DFT results

Zn2VN3 [Cmc21] (temperature: 300, carriers: electrons, doping: 19) was studied in r2SCAN, where its AMSET electron mobility along the second-best axis at 300 K equals 102 cm²/Vs, its relative contribution of polar optical phonons to electron scattering in the pure crystal at 300 K equals 95 %, its Fröhlich scattering rate for electrons in the pristine material at 300 K equals 17.8 per ps, its AMSET-calculated mobility at 300 K for an electron concentration of 10¹⁹ cm⁻³ equals 66 cm²/Vs, its AMSET n-type conductivity at 300 K for n = 10¹⁹ cm⁻³ equals 106 S/cm and its peak n-type thermoelectric power factor S²σ at 300 K along the most favorable axis, from AMSET equals 10.0 μW/(cm K²). Within r2SCAN, delafossite AgAlO$_{2}$ [R-3m] (temperature: 300, carriers: electrons, doping: 19) is found to have an AMSET electron mobility along the second-best axis at 300 K of 40 cm²/Vs, a relative contribution of polar optical phonons to electron scattering in the pure crystal at 300 K of 77 %, a Fröhlich scattering rate for electrons in the pristine material at 300 K of 34.5 per ps, an AMSET-calculated mobility at 300 K for an electron concentration of 10¹⁹ cm⁻³ of 48 cm²/Vs, an AMSET n-type conductivity at 300 K for n = 10¹⁹ cm⁻³ of 76 S/cm and a peak n-type thermoelectric power factor S²σ at 300 K along the most favorable axis, from AMSET of 9.2 μW/(cm K²).